- BaHgO2 (R-3m): DFT (r2SCAN) ΔE$_f$ -1.8 eV/atom
- monoclinic calcium dialuminate (CaAl$_4$O$_7$) (C2/c, #15): r2SCAN0 ΔE$_f$ -3.4 eV/atom [lab value: formation enthalpy = -950.7 kcal/mol, or -3.436 eV/atom (298 K)]
- trigonal BiSbTe$_2$ (P3m1, #156): rev-vdW-DF2 ΔE$_f$ -0.1 eV/atom
- Sc5Sn3 (P63/mcm): DFT (r2SCAN) ΔE$_f$ -0.7 eV/atom
- trigonal MgHf$_3$Co$_8$ (P3m1, #156): DFT (r2SCAN) ΔE$_f$ -0.2 eV/atom
- Sc6MnBi2 (P-62m): DFT (PBEsol) ΔE$_f$ -0.4 eV/atom
- KSr3Nb4O12 (Im-3m): DFT (r2SCAN) ΔE$_f$ -3.0 eV/atom
- tetragonal CaRuGe (P4/nmm, #129): DFT (r2SCAN) ΔE$_f$ -0.6 eV/atom